First-principles data

| Formula | Space group | Case | Functional | Volume [Å³/atom] |
|---|---|---|---|---|
| SmNi3B2 | P6/mmm | - | PBEsol | 11 |
| Pb3Zn2S2Te3 | Imm2, orthorhombic | - | PBEsol | 33 |
| Au2AsPSe8 | P-4, tetragonal | - | PBEsol | 24 |
| Ge5C7 | Cm, monoclinic | - | r2SCAN | 11 |
| GaAl3As2P2 | Pm | - | PBEsol | 22 |
| Ta2VW3 | P4/mmm, tetragonal | - | HSE06 | 16 |
| B20 CoSi | P213 | -1% uniaxial strain along [111] | OFR2 | 10 |
| ordered In0.25Al0.75N | Pm, monoclinic | under biaxial strain of +3% in the (001) plane | r2SCAN | 12 |